First-principles data

[EAM (force field)] TiAl (titanium aluminide) (P-6m2): cell volume per atom = 17.6 Å^3/atom
[PET-OMat-S (machine-learned potential)] GeN4Sn2 (P2_1/m): cell volume per atom = 15.6 Å^3/atom
[DFT (PBE)] CaSe4Sr3 (Cmmm), -2.4% (001) biaxial strain: cell volume per atom = 29.1 Å^3/atom
[SevenNet-0 (machine-learned potential)] GaSbSrZr (Amm2), [100] axis strained uniaxially by -1% (remark: doubtful: it relaxed to a cell whose proportions differ from the given one's by over 8%): cell volume per atom = 27.9 Å^3/atom
[DFT (PBEsol)] NbTaW2 (Pm): cell volume per atom = 16.5 Å^3/atom
[DFT (PBE)] Al2AsP (P-4m2): cell volume per atom = 22.2 Å^3/atom
[r2SCAN+rVV10] NbWSe3Te (P3m1), -3% biaxial strain in the (0001) plane: cell volume per atom = 21.6 Å^3/atom
[DFT (r2SCAN)] K2PbBrF6 (Fm-3m): cell volume per atom = 22.5 Å^3/atom
[DFT (PBEsol)] CoIr2Ru3 (C2/m), +0.5% (100) biaxial strain: cell volume per atom = 13.2 Å^3/atom
[PET-OMAD-S (machine-learned potential)] GeSi2O6 (C222), +1.6% biaxial strain in the (010) plane: cell volume per atom = 14.8 Å^3/atom
[DFT (PBEsol)] GeSb2Se2Te2 (Imm2): cell volume per atom = 29.4 Å^3/atom
[MACE-MPA-0 (machine-learned potential)] Ge2Si8Ta2W3 (Fmm2): cell volume per atom = 14.1 Å^3/atom